Calculated properties

Calculations on Sr3Ga2O6 (space group I4/mmm) with r²SCAN+rVV10 yield a volumetric mass density of 5.59 g/cm³, an energy relative to the most stable decomposition products of 3 meV per atom and an energy of cohesion of 5.35 eV/atom. With r²SCAN+rVV10, we obtain for CsIn₉Ir₂ (space group P6/mmm, #191) a magnetic moment per atom of 0.00 μB per atom. With r²SCAN+rVV10, we obtain for Ba3CaGe2 (space group P21/m) a bulk modulus B_0 of 29 GPa. Calculations on TeZr₃ (space group I4̄, #82) with DFT-r2SCAN yield an enthalpy of formation of -0.58 eV/atom. With DFT-HSE06, we obtain for Bi₂SrTe₄ (space group R3̄m, #166) a calculated smallest direct band-gap energy E_g,dir of 1.29 eV, a calculated SOC-corrected band gap of 0.34 eV, a volumetric mass density of 6.59 g/cm³ and an energy relative to the most stable decomposition products of 39 meV per atom. Calculations on Mn₂O₁₆P₅ (space group P2/c, #13) with r²SCAN, with faces that a learned potential relaxed and DFT didn't yield a 5 nm particle formation energy from slabs optimized with a machine learning potential rather than DFT of -2.158 eV/atom. With RPBE, we obtain for the BeN₂Zr₄ (130) surface (space group Cmcm, #63) a hydrogen adsorption energy calculated with the RPBE functional of -1.241 eV. With DD-r²SCANH with spin-orbit coupling, we obtain for Cd4ZnTe5 (space group R3m) a calculated band-gap energy of 1.56 eV. As measured, Cd0.8Zn0.2Te (alloy, F-43m) has an optical gap of 1.57 eV (300 K, transmission cut-on energy, optical transmission).